Simulation summary

r²SCAN predicts that Mg6RhPd [I4/mmm] has an absorption of a small sphere in water (400 to 700 nm) of 16 μm²/μm³ and an absorption of a small sphere in water (700 to 1350 nm) of 4.0 μm²/μm³. r²SCAN predicts that Y2InN [P63/mmc] has an absorption of a small sphere in water (400 to 700 nm) of 27 μm²/μm³ and an absorption of a small sphere in water (700 to 1350 nm) of 7.0 μm²/μm³. r²SCAN predicts that MgGa [Pmma] has an absorption of a small sphere in water (400 to 700 nm) of 9.8 μm²/μm³ and an absorption of a small sphere in water (700 to 1350 nm) of 0.92 μm²/μm³. r²SCAN predicts that ZrCuZn3 [P21/m] has an absorption of a small sphere in water (400 to 700 nm) of 16 μm²/μm³ and an absorption of a small sphere in water (700 to 1350 nm) of 5.2 μm²/μm³. r²SCAN predicts that Pd2Au6Ga [P-1] has an absorption of a small sphere in water (400 to 700 nm) of 24 μm²/μm³ and an absorption of a small sphere in water (700 to 1350 nm) of 4.8 μm²/μm³. r²SCAN gives ScZr2Co [Pnma] an absorption of a small sphere in water (400 to 700 nm) of 14 μm²/μm³ and an absorption of a small sphere in water (700 to 1350 nm) of 4.3 μm²/μm³. r²SCAN gives MgHfPt [P4/nmm] an absorption of a small sphere in water (400 to 700 nm) of 20 μm²/μm³ and an absorption of a small sphere in water (700 to 1350 nm) of 4.5 μm²/μm³. r²SCAN predicts that La2Pd3Cu [Pmm2] has an absorption of a small sphere in water (400 to 700 nm) of 14 μm²/μm³ and an absorption of a small sphere in water (700 to 1350 nm) of 7.2 μm²/μm³. r²SCAN predicts that YAg4In [F-43m] has an absorption of a small sphere in water (400 to 700 nm) of 12 μm²/μm³ and an absorption of a small sphere in water (700 to 1350 nm) of 1.8 μm²/μm³. r²SCAN predicts that Ta4NiRh [I422] has an absorption of a small sphere in water (400 to 700 nm) of 12 μm²/μm³ and an absorption of a small sphere in water (700 to 1350 nm) of 3.4 μm²/μm³. r²SCAN gives Ca2MgPd4Sb3 [P-4m2] an absorption of a small sphere in water (400 to 700 nm) of 26 μm²/μm³ and an absorption of a small sphere in water (700 to 1350 nm) of 8.5 μm²/μm³. r²SCAN predicts that Sr2RhZn3Ge4 [P-4m2] has an absorption of a small sphere in water (400 to 700 nm) of 20 μm²/μm³ and an absorption of a small sphere in water (700 to 1350 nm) of 5.8 μm²/μm³. r²SCAN gives Sr2ScPt4Al3 [P-4m2] an absorption of a small sphere in water (400 to 700 nm) of 26 μm²/μm³ and an absorption of a small sphere in water (700 to 1350 nm) of 6.3 μm²/μm³. r²SCAN predicts that MgPtIn4 [I4/mcm] has an absorption of a small sphere in water (400 to 700 nm) of 10 μm²/μm³ and an absorption of a small sphere in water (700 to 1350 nm) of 4.3 μm²/μm³. r²SCAN+rVV10 gives RhS4 [P21/c] an absorption of a small sphere in water (400 to 700 nm) of 14 μm²/μm³ and an absorption of a small sphere in water (700 to 1350 nm) of 6.4 μm²/μm³. r²SCAN predicts that Y2Co2AlSn3 [Cm] has an absorption of a small sphere in water (400 to 700 nm) of 13 μm²/μm³ and an absorption of a small sphere in water (700 to 1350 nm) of 4.3 μm²/μm³.